Computed values

* 2H-aluminum nitride, Ga-on-Al substitution adjacent to a Zn-on-Al substitution, charge +1, spin 1, about Cs symmetry: HSE06 hybrid DFT net spin on all the Al atoms 0.00 electrons, net spin on all the Ga atoms 0.00 electrons, net spin on all the N atoms 1.90 electrons, net spin on all the Zn atoms 0.10 electrons